Q: What does RPBE give for a single Zn adatom at a type-A step edge (square microfacet) of Ni(111) (remark: the same calculation in r2SCAN+rVV10 missed its lab check on metal adatoms)?
A: The step-foot adsorption energy, E<sub>ads</sub> = E(slab+atom) − E(slab) − E(atom) is -1.641 eV.

Q: What does RPBE give for a single Au adatom at an A step (with a square microfacet) of Ag(111) (remark: the same calculation in r2SCAN+rVV10 missed its lab check on metal adatoms)?
A: The step-foot adsorption energy, E<sub>ads</sub> = E(slab+atom) − E(slab) − E(atom) is -2.508 eV.